Crystal  Space group  Theory  Remark  Lowest optical phonon frequency at Γ (imaginary shown as negative) [1/cm]
MoReS4  Pmmn  PBE+D3(BJ)  -  33.35
ScHf₄N₅  I4/m, no. 87  MACE-MPA-0 (machine-learned potential)  -  103.8
GeSi2C2Sn  P3m1  MACE-MPA-0 (machine-learned potential)  -  69.99
Ta₄WTiC₆  C2/m, no. 12  SevenNet-0 (machine-learned potential)  -  63.68
Ti₃MoSi₂C₆  C2, no. 5  PET-OMAD-S (machine-learned potential)  -  177.2
ZrPtGe2  Pmn21  PET-OMAD-S (machine-learned potential)  -  57.12
InGa₃C₃  P6̄m2, no. 187  GGA-PBEsol  -  71.43
HfZrCrN₃  I4mm, no. 107  PET-OMat-S (machine-learned potential)  -  127.9
WRuO4  Cmmm  PET-OMAD-S (machine-learned potential)  -  58.25
Ni₂GeSi  P2₁, no. 4  PET-OMat-S (machine-learned potential)  -  88.35
NiAgCu₄  Cm, no. 8  MACE-MPA-0 (machine-learned potential)  -  109.1
Ti₂NbN₃  C2/m, no. 12  SevenNet-0 (machine-learned potential)  -  60.66
ScGeBiTe₄  R3m, no. 160  rev-vdW-DF2  -  31.95
InGaS₂  Pmn2₁, no. 31  GGA-PBEsol  -  51.67
InAlO₃  C2/m, no. 12  MACE-MPA-0 (machine-learned potential)  -  78.75
YAgIn  I4mm, no. 107  PET-OMat-S (machine-learned potential)  -  95.76
Ag2InSn  P21/m  PET-OMat-S (machine-learned potential)  doubtful: it relaxed to a cell whose proportions differ from the given one's by over 8%  32.87
TaNbP₂  Pc, no. 7  PET-OMat-S (machine-learned potential)  -  127.1
PtPdSi2  Pmn21  PET-MAD-S 1.6 (machine-learned potential)  -  60.42
IrCoGeSi  P2₁, no. 4  MACE-MPA-0 (machine-learned potential)  -  69.93
SrZn₂Si₂  Imm2, no. 44  GGA-PBEsol  -  55.14
rubidium graphite  P6/mmm, no. 191  GGA-PBE  -  50.48
Pd2GeSi  Pmn21  PET-OMat-S (machine-learned potential)  -  82.65
Sc₄InN₅  I4/m, no. 87  PET-OMAD-S (machine-learned potential)  -  167.6